DFT results

## CrI3 in R-3, sheet, 2 layers
PBEsol+DMFT results
largest lasting moment of a d shell in the paramagnet: 3.370 μB
largest instantaneous moment of a d shell: 3.552 μB

## Fe3Pt in R-3m, (0001) surface, 4.3 Å film
PBEsol+DMFT results
largest lasting moment of a d shell in the paramagnet: 2.795 μB
largest instantaneous moment of a d shell: 2.930 μB

## HfMn₄Al in F4̄3m, Zn replacing Mn, 1/16 substitution
PBEsol+DMFT results
largest lasting moment of a d shell in the paramagnet: 2.535 μB
largest instantaneous moment of a d shell: 3.045 μB

## RhNi₃, film with its surfaces parallel to the (100) planes, t_film ≈ 8 Å, surface ∥ parent {0001}_hex, Fe replacing the outermost Ni
PBEsol+DMFT results
largest lasting moment of a d shell in the paramagnet: 2.530 μB
largest instantaneous moment of a d shell: 2.781 μB

## FeB in Cmcm, Zn replacing Fe, 1/12 substitution
PBEsol+DMFT results
largest lasting moment of a d shell in the paramagnet: 0.740 μB
largest instantaneous moment of a d shell: 1.804 μB

## TiPt₅P in P4/mmm, S replacing P, 1/4 substitution
PBEsol+DMFT results
largest lasting moment of a d shell in the paramagnet: 0.204 μB
largest instantaneous moment of a d shell: 1.565 μB

## Ca2RhAgN in P4/mmm
PBEsol+DMFT results
largest lasting moment of a d shell in the paramagnet: 0.072 μB
largest instantaneous moment of a d shell: 1.153 μB
mass enhancement of the quasiparticles: 1.049

## Ag3CuCo2Sn2 in R-3m
PBEsol+DMFT results
largest lasting moment of a d shell in the paramagnet: 0.390 μB
largest instantaneous moment of a d shell: 1.386 μB

## Ti3InN in Pm-3m
PBEsol+DMFT results
largest lasting moment of a d shell in the paramagnet: 0.255 μB
largest instantaneous moment of a d shell: 1.616 μB

## TiCoNiGa in F4̄3m
PBEsol+DMFT results
largest lasting moment of a d shell in the paramagnet: 0.464 μB
largest instantaneous moment of a d shell: 1.587 μB

## Ni₂SiO₄ in Fd3̄m, Na replacing Ni, 1/16 substitution
PBEsol+DMFT results
largest lasting moment of a d shell in the paramagnet: 1.865 μB
largest instantaneous moment of a d shell: 1.904 μB

## V2CoNiSi2 in R-3m
PBEsol+DMFT results
largest lasting moment of a d shell in the paramagnet: 0.904 μB
largest instantaneous moment of a d shell: 2.101 μB

## Ga₇FeN in I4mm
PBEsol+DMFT results
largest lasting moment of a d shell in the paramagnet: 2.240 μB
largest instantaneous moment of a d shell: 2.545 μB

## HfW₂TiO₈ in Immm, (001) face, 3.4 Å thick layer
PBEsol+DMFT results
largest lasting moment of a d shell in the paramagnet: 1.690 μB
largest instantaneous moment of a d shell: 1.993 μB

## IrRhAl₂ in Fm3̄m
PBEsol+DMFT results
largest lasting moment of a d shell in the paramagnet: 0.055 μB
largest instantaneous moment of a d shell: 1.130 μB
mass enhancement of the quasiparticles: 1.056

## D019 Fe3Sn in P63/mmc
PBEsol+DMFT results
largest lasting moment of a d shell in the paramagnet: 1.885 μB
largest instantaneous moment of a d shell: 2.379 μB